{"formula": "(H3O)2(N2O5)(NO3)2", "sg": "C2, monoclinic", "xc": "r2SCAN+rVV10", "ΔHf [eV/atom]": -0.6}
{"formula": "La3Cu2Sb4", "sg": "I-42d, tetragonal", "case": "elements: metals", "xc": "DFT-r2SCAN", "ΔE for the lowest-energy site swap of two unlike atoms [eV]": 2.18}